1. C on Si's site with added H near the interface of SiO2 on 4H-SiC(11-20), 0.9 Å into the 4H-SiC from interface 1: r2SCAN (remark: one site in one model; this method missed its lab check) r(C-H) at charge +1 1.090 Å, harmonic-approximation C-H stretch wavenumber ν̃ at q = +1 3076 cm^-1, anharmonic ν̃(C–H) stretch, charge state +1 2942 cm^-1, harmonic C–D stretching frequency, charge state +1 2258 cm^-1, anharmonic fundamental C–²H stretch wavenumber, charge state +1 2186 cm^-1
2. Si dangling bond (backed by two O and one Si) with added CH3 near the interface of SiO2 on Si0.75Ge0.25(110) strained to Si, 1.4 Å deep in a-SiO<sub>2</sub>, measured from interface 1: r2SCAN (remark: one site in one model; this method missed its lab check) r(C-H) at charge 0 1.089 Å, harmonic-approximation C-H stretch wavenumber ν̃ at q = 0 3106 cm^-1, anharmonic ν̃(C–H) stretch, charge state 0 2990 cm^-1, harmonic C–D stretching frequency, charge state 0 2280 cm^-1, anharmonic fundamental C–²H stretch wavenumber, charge state 0 2218 cm^-1